1. Ge2SeS in R3m, no. 160, mobile electrons: r2SCAN + spin-orbit coupling (remark: The undoped crystal's own electrons and holes change the coefficient by 10 μV/K or more up to 10¹⁹ per cm³ at 600 K and up to 10¹⁹ at 900 K, and the second set's often at heavier doping and lower temperature too. Those values hang on the gap, and on giving electrons and holes the same relaxation time. r2SCAN usually makes a gap too narrow. HSE06 gives these bands a gap of 0.64 eV) Seebeck coefficient S at T = 600 K and doping concentration 1e+18 cm⁻³ -199 μV/K, Seebeck coefficient S at T = 600 K and doping concentration 1e+19 cm⁻³ -386 μV/K, Seebeck coefficient S at T = 600 K and doping concentration 1e+20 cm⁻³ -225 μV/K, Seebeck coefficient S at T = 600 K and doping concentration 1e+21 cm⁻³ -76 μV/K
2. Ga2Te5 in Cmc21, no. 36, mobile electrons: r2SCAN + spin-orbit coupling (remark: The undoped crystal's own electrons and holes change the coefficient by 10 μV/K or more up to 10¹⁹ per cm³ at 900 K, and the second set's often at heavier doping and lower temperature too. Those values hang on the gap, and on giving electrons and holes the same relaxation time. r2SCAN usually makes a gap too narrow. HSE06 gives these bands a gap of 1.12 eV) Seebeck coefficient S at T = 600 K and doping concentration 1e+18 cm⁻³ -615 μV/K, Seebeck coefficient S at T = 600 K and doping concentration 1e+19 cm⁻³ -418 μV/K, Seebeck coefficient S at T = 600 K and doping concentration 1e+20 cm⁻³ -222 μV/K, Seebeck coefficient S at T = 600 K and doping concentration 1e+21 cm⁻³ -43 μV/K
3. WO2F2 in Pmc21, no. 26, hole-type charge carriers: HSE06 + spin-orbit coupling Seebeck coefficient S at T = 600 K and doping concentration 1e+18 cm⁻³ 682 μV/K, Seebeck coefficient S at T = 600 K and doping concentration 1e+19 cm⁻³ 483 μV/K, Seebeck coefficient S at T = 600 K and doping concentration 1e+20 cm⁻³ 285 μV/K, Seebeck coefficient S at T = 600 K and doping concentration 1e+21 cm⁻³ 94 μV/K
4. ZnMgSi2P4 in I-4, no. 82, mobile electrons: r2SCAN + spin-orbit coupling Seebeck coefficient S at T = 600 K and doping concentration 1e+18 cm⁻³ -473 μV/K, Seebeck coefficient S at T = 600 K and doping concentration 1e+19 cm⁻³ -282 μV/K, Seebeck coefficient S at T = 600 K and doping concentration 1e+20 cm⁻³ -145 μV/K, Seebeck coefficient S at T = 600 K and doping concentration 1e+21 cm⁻³ -65 μV/K
5. BiS2 in C2/m, no. 12, hole-type charge carriers: r2SCAN + spin-orbit coupling (remark: The undoped crystal's own electrons and holes change the coefficient by 10 μV/K or more up to 10¹⁸ per cm³ at 900 K, and the second set's often at heavier doping and lower temperature too. Those values hang on the gap, and on giving electrons and holes the same relaxation time. r2SCAN usually makes a gap too narrow. HSE06 gives these bands a gap of 1.47 eV) Seebeck coefficient S at T = 600 K and doping concentration 1e+18 cm⁻³ 760 μV/K, Seebeck coefficient S at T = 600 K and doping concentration 1e+19 cm⁻³ 562 μV/K, Seebeck coefficient S at T = 600 K and doping concentration 1e+20 cm⁻³ 364 μV/K, Seebeck coefficient S at T = 600 K and doping concentration 1e+21 cm⁻³ 173 μV/K
6. Hf(AsO4)F in C2/m, electrons: r2SCAN + spin-orbit coupling Seebeck coefficient S at T = 600 K and doping concentration 1e+18 cm⁻³ -693 μV/K, Seebeck coefficient S at T = 600 K and doping concentration 1e+19 cm⁻³ -495 μV/K, Seebeck coefficient S at T = 600 K and doping concentration 1e+20 cm⁻³ -301 μV/K, Seebeck coefficient S at T = 600 K and doping concentration 1e+21 cm⁻³ -126 μV/K
7. α-HIO3, mobile electrons: HSE06 + spin-orbit coupling Seebeck coefficient S at T = 600 K and doping concentration 1e+18 cm⁻³ -629 μV/K, Seebeck coefficient S at T = 600 K and doping concentration 1e+19 cm⁻³ -431 μV/K, Seebeck coefficient S at T = 600 K and doping concentration 1e+20 cm⁻³ -238 μV/K, Seebeck coefficient S at T = 600 K and doping concentration 1e+21 cm⁻³ -86 μV/K
8. pyrite-type FeSe2, hole-type charge carriers: r2SCAN + spin-orbit coupling (remark: The undoped crystal's own electrons and holes change the coefficient by 10 μV/K or more up to 10¹⁸ per cm³ at 300 K, up to 10²⁰ at 600 K and up to 10²¹ at 900 K, and the second set's often at heavier doping and lower temperature too. Those values, of which some even have their sign reversed, hang on the gap, and on giving electrons and holes the same relaxation time. r2SCAN usually makes a gap too narrow. HSE06 gives these bands a gap of 1.55 eV; The holes are so heavy that they may hop rather than move in bands, which the calculation assumes) Seebeck coefficient S at T = 600 K and doping concentration 1e+18 cm⁻³ -301 μV/K, Seebeck coefficient S at T = 600 K and doping concentration 1e+19 cm⁻³ -196 μV/K, Seebeck coefficient S at T = 600 K and doping concentration 1e+20 cm⁻³ 472 μV/K, Seebeck coefficient S at T = 600 K and doping concentration 1e+21 cm⁻³ 333 μV/K
9. K2Na(NH2)3 in P42/m, holes: r2SCAN + spin-orbit coupling (remark: The holes are so heavy that they may hop rather than move in bands, which the calculation assumes) Seebeck coefficient S at T = 600 K and doping concentration 1e+18 cm⁻³ 800 μV/K, Seebeck coefficient S at T = 600 K and doping concentration 1e+19 cm⁻³ 601 μV/K, Seebeck coefficient S at T = 600 K and doping concentration 1e+20 cm⁻³ 403 μV/K, Seebeck coefficient S at T = 600 K and doping concentration 1e+21 cm⁻³ 208 μV/K
10. Mg3[BPO4(OH)3]2·6H2O in P-1, electrons: HSE06 + spin-orbit coupling Seebeck coefficient S at T = 600 K and doping concentration 1e+18 cm⁻³ -499 μV/K, Seebeck coefficient S at T = 600 K and doping concentration 1e+19 cm⁻³ -303 μV/K, Seebeck coefficient S at T = 600 K and doping concentration 1e+20 cm⁻³ -128 μV/K
11. NbAgS3 in Cmcm, no. 63, mobile electrons: HSE06 + spin-orbit coupling Seebeck coefficient S at T = 600 K and doping concentration 1e+18 cm⁻³ -39 μV/K, Seebeck coefficient S at T = 600 K and doping concentration 1e+19 cm⁻³ -274 μV/K, Seebeck coefficient S at T = 600 K and doping concentration 1e+20 cm⁻³ -140 μV/K, Seebeck coefficient S at T = 600 K and doping concentration 1e+21 cm⁻³ -58 μV/K
12. Ba2HfS4 in I4/mmm, electrons: r2SCAN + spin-orbit coupling Seebeck coefficient S at T = 600 K and doping concentration 1e+18 cm⁻³ -510 μV/K, Seebeck coefficient S at T = 600 K and doping concentration 1e+19 cm⁻³ -312 μV/K, Seebeck coefficient S at T = 600 K and doping concentration 1e+20 cm⁻³ -119 μV/K
13. CsB9H14 in P-1, no. 2, hole-type charge carriers: HSE06 + spin-orbit coupling (remark: The holes are so heavy that they may hop rather than move in bands, which the calculation assumes) Seebeck coefficient S at T = 600 K and doping concentration 1e+18 cm⁻³ 770 μV/K, Seebeck coefficient S at T = 600 K and doping concentration 1e+19 cm⁻³ 572 μV/K, Seebeck coefficient S at T = 600 K and doping concentration 1e+20 cm⁻³ 372 μV/K, Seebeck coefficient S at T = 600 K and doping concentration 1e+21 cm⁻³ 167 μV/K
14. SnZnCu2S4 in P-42c, no. 112, mobile electrons: r2SCAN + spin-orbit coupling (remark: The undoped crystal's own electrons and holes change the coefficient by 10 μV/K or more up to 10¹⁸ per cm³ at 600 K and up to 10¹⁹ at 900 K, and the second set's often at heavier doping and lower temperature too. Those values hang on the gap, and on giving electrons and holes the same relaxation time. r2SCAN usually makes a gap too narrow. HSE06 gives these bands a gap of 1.28 eV) Seebeck coefficient S at T = 600 K and doping concentration 1e+18 cm⁻³ -312 μV/K, Seebeck coefficient S at T = 600 K and doping concentration 1e+19 cm⁻³ -162 μV/K, Seebeck coefficient S at T = 600 K and doping concentration 1e+20 cm⁻³ -88 μV/K
15. TlTi2C in P63/mmc, no. 194, hole-type charge carriers: HSE06 + spin-orbit coupling Seebeck coefficient S at T = 600 K and doping concentration 1e+18 cm⁻³ 17 μV/K, Seebeck coefficient S at T = 600 K and doping concentration 1e+19 cm⁻³ 17 μV/K, Seebeck coefficient S at T = 600 K and doping concentration 1e+20 cm⁻³ 17 μV/K, Seebeck coefficient S at T = 600 K and doping concentration 1e+21 cm⁻³ 17 μV/K
16. Cs2Te in Pnma, electrons: HSE06 + spin-orbit coupling Seebeck coefficient S at T = 600 K and doping concentration 1e+18 cm⁻³ -425 μV/K, Seebeck coefficient S at T = 600 K and doping concentration 1e+19 cm⁻³ -234 μV/K, Seebeck coefficient S at T = 600 K and doping concentration 1e+20 cm⁻³ -86 μV/K
17. V2Bi4O11 in Cm, no. 8, mobile electrons: HSE06 + spin-orbit coupling Seebeck coefficient S at T = 600 K and doping concentration 1e+18 cm⁻³ -593 μV/K, Seebeck coefficient S at T = 600 K and doping concentration 1e+19 cm⁻³ -396 μV/K, Seebeck coefficient S at T = 600 K and doping concentration 1e+20 cm⁻³ -209 μV/K, Seebeck coefficient S at T = 600 K and doping concentration 1e+21 cm⁻³ -73 μV/K
18. KGeON in Pca21, no. 29, hole-type charge carriers: r2SCAN + spin-orbit coupling Seebeck coefficient S at T = 600 K and doping concentration 1e+18 cm⁻³ 762 μV/K, Seebeck coefficient S at T = 600 K and doping concentration 1e+19 cm⁻³ 564 μV/K, Seebeck coefficient S at T = 600 K and doping concentration 1e+20 cm⁻³ 368 μV/K, Seebeck coefficient S at T = 600 K and doping concentration 1e+21 cm⁻³ 183 μV/K
19. CdZnTeSe in R3m, holes: r2SCAN + spin-orbit coupling Seebeck coefficient S at T = 600 K and doping concentration 1e+18 cm⁻³ 515 μV/K, Seebeck coefficient S at T = 600 K and doping concentration 1e+19 cm⁻³ 323 μV/K, Seebeck coefficient S at T = 600 K and doping concentration 1e+20 cm⁻³ 167 μV/K, Seebeck coefficient S at T = 600 K and doping concentration 1e+21 cm⁻³ 59 μV/K
20. Pb2SiO4 in P-1, no. 2, mobile electrons: HSE06 + spin-orbit coupling Seebeck coefficient S at T = 600 K and doping concentration 1e+18 cm⁻³ -676 μV/K, Seebeck coefficient S at T = 600 K and doping concentration 1e+19 cm⁻³ -478 μV/K, Seebeck coefficient S at T = 600 K and doping concentration 1e+20 cm⁻³ -284 μV/K, Seebeck coefficient S at T = 600 K and doping concentration 1e+21 cm⁻³ -103 μV/K
21. Heusler AlNbRu2, mobile electrons: r2SCAN + spin-orbit coupling (remark: The undoped crystal's own electrons and holes change the coefficient by 10 μV/K or more up to 10²⁰ per cm³ at 300 K, up to 10²⁰ at 600 K and up to 10²⁰ at 900 K, and the second set's often at heavier doping and lower temperature too. Those values, of which some even have their sign reversed, hang on the overlap, and on giving electrons and holes the same relaxation time. HSE06 gives these bands a gap of 0.19 eV) Seebeck coefficient S at T = 600 K and doping concentration 1e+18 cm⁻³ 7 μV/K, Seebeck coefficient S at T = 600 K and doping concentration 1e+19 cm⁻³ 4 μV/K, Seebeck coefficient S at T = 600 K and doping concentration 1e+20 cm⁻³ -24 μV/K, Seebeck coefficient S at T = 600 K and doping concentration 1e+21 cm⁻³ -45 μV/K
22. Ti4BaO9 in Pmmn, no. 59, hole-type charge carriers: HSE06 + spin-orbit coupling (remark: The holes are so heavy that they may hop rather than move in bands, which the calculation assumes) Seebeck coefficient S at T = 600 K and doping concentration 1e+18 cm⁻³ 834 μV/K, Seebeck coefficient S at T = 600 K and doping concentration 1e+19 cm⁻³ 635 μV/K, Seebeck coefficient S at T = 600 K and doping concentration 1e+20 cm⁻³ 437 μV/K, Seebeck coefficient S at T = 600 K and doping concentration 1e+21 cm⁻³ 241 μV/K
23. LiH3As2O7 in C2/m, no. 12, hole-type charge carriers: r2SCAN + spin-orbit coupling (remark: The holes are so heavy that they may hop rather than move in bands, which the calculation assumes) Seebeck coefficient S at T = 600 K and doping concentration 1e+18 cm⁻³ 864 μV/K, Seebeck coefficient S at T = 600 K and doping concentration 1e+19 cm⁻³ 665 μV/K, Seebeck coefficient S at T = 600 K and doping concentration 1e+20 cm⁻³ 467 μV/K, Seebeck coefficient S at T = 600 K and doping concentration 1e+21 cm⁻³ 272 μV/K
24. AgTeO3 in P21/m, no. 11, mobile electrons: r2SCAN + spin-orbit coupling Seebeck coefficient S at T = 600 K and doping concentration 1e+18 cm⁻³ -656 μV/K, Seebeck coefficient S at T = 600 K and doping concentration 1e+19 cm⁻³ -458 μV/K, Seebeck coefficient S at T = 600 K and doping concentration 1e+20 cm⁻³ -261 μV/K, Seebeck coefficient S at T = 600 K and doping concentration 1e+21 cm⁻³ -82 μV/K